Calculations on KZnP (P63/mmc) (on the lattice of RbZnP) with DFT (PBEsol) yield a calculated band gap E_g of 0.55 eV. Calculations on AgInTe2 (R3m, No. 160) with vdW-DF-cx yield a calculated band gap E_g of 0.00 eV. Experiment gives AgInTe2 (I-42d) a band gap of 1.0 eV. Calculations on ordered CdBr1.25Cl0.75 (Pm, No. 6) with HSE06+D3(BJ) yield a calculated band gap E_g of 4.20 eV. With DFT (LDA), we obtain for Al2BP3 (Imm2, No. 44) ((001) plane strained biaxially by +2.25%) a calculated band gap E_g of 0.65 eV.